DFT results

compound  space group  functional  polycrystalline shear modulus in the Voigt-Reuss-Hill approximation [GPa]  Young's modulus (Voigt–Reuss–Hill average) [GPa]  elastic stiffness c11 [GPa]  elastic stiffness c12 [GPa]  elastic stiffness c13 [GPa]  elastic stiffness c33 [GPa]
C2 Co4 Rh1 Ru1 Sc2  #139  PET-OMat-S (machine-learned potential)  98.16  253.9  328.2  148.2  120.9  411.0